Task: estimate the DD-r²SCAN result for Sr on Hf's site in monoclinic HfO2 [P21/c] (net spin 2 μB at charge +2 and 1 μB at charge +1, in a metastable form at charge +1) (remark: from an extrapolated curve; such values missed their lab check).
Answer: ΔE<sub>rel</sub> at q = +2, initial geometry q = +1 1.26 eV and Huang–Rhys factor in charge state +2, starting from the geometry of charge state +1 35

Task: estimate the DD-r²SCAN result for a Fe atom occupying a Si lattice site (Fe<sub>Si</sub>) in β-silicon nitride [P6<sub>3</sub>/m] (μ<sub>tot</sub>(q = 0) = 4 μB, μ<sub>tot</sub>(q = -1) = 5 μB) (remark: the spin is unsure; may be a broken-symmetry spin state; such values missed their lab check).
Answer: ΔE<sub>rel</sub> at q = 0, initial geometry q = -1 0.74 eV, Huang–Rhys factor in charge state 0, starting from the geometry of charge state -1 10, effective phonon frequency ħΩ for charge state 0 in the 0/-1 configuration coordinate diagram 63 meV, ΔE<sub>rel</sub> at q = -1, initial geometry q = 0 0.85 eV, Huang–Rhys factor in charge state -1, starting from the geometry of charge state 0 11 and effective phonon frequency ħΩ for charge state -1 in the 0/-1 configuration coordinate diagram 72 meV

Task: estimate the DD-r²SCAN result for the Sn-Si pair (Sn<sub>Si</sub>–Si<sub>i</sub>) in diamond cubic silicon (μ<sub>tot</sub>(q = +2) = 0 μB, μ<sub>tot</sub>(q = +1) = 1 μB) (remark: one charge is never the lowest (negative U); such values missed their lab check).
Answer: ΔE<sub>rel</sub> at q = +2, initial geometry q = +1 0.33 eV, Huang–Rhys factor in charge state +2, starting from the geometry of charge state +1 16, effective phonon frequency ħΩ for charge state +2 in the +2/+1 configuration coordinate diagram 20 meV, ΔE<sub>rel</sub> at q = +1, initial geometry q = +2 0.16 eV, Huang–Rhys factor in charge state +1, starting from the geometry of charge state +2 8.5 and effective phonon frequency ħΩ for charge state +1 in the +2/+1 configuration coordinate diagram 19 meV

Q: What does DD-r²SCAN give for a Rh atom occupying a Si lattice site (Rh<sub>Si</sub>) in 4H-silicon carbide (at a hexagonal (h) Si lattice site, total spin moment 2 μB in the -1 charge state and 3 μB in the -2 charge state) (remark: such values missed their lab check)?
A: The ΔE<sub>rel</sub> at q = -1, initial geometry q = -2 is 0.31 eV, the Huang–Rhys factor in charge state -1, starting from the geometry of charge state -2 is 3.8, the effective phonon frequency ħΩ for charge state -1 in the -1/-2 configuration coordinate diagram is 72 meV, the ΔE<sub>rel</sub> at q = -2, initial geometry q = -1 is 0.32 eV, the Huang–Rhys factor in charge state -2, starting from the geometry of charge state -1 is 3.9 and the effective phonon frequency ħΩ for charge state -2 in the -1/-2 configuration coordinate diagram is 73 meV.